Computed values

Compound, Case, Theory, Mean bond length from Ge to the ligand's amine N [Å], Mean bond length from Ge to hydroxide [Å], Number of hydrogen bonds donated to the outer waters, Number of hydrogen bonds accepted from the outer waters
[Ge(C2H4NO2)(OH)5]2- in aqueous media, "octahedral, singlet, ligand bound by 1 amine N; ligand, in any protonation state: glycinate", B3LYP-D4/C-PCM with 12 explicit outer waters, 2.119, 1.901, 4, 11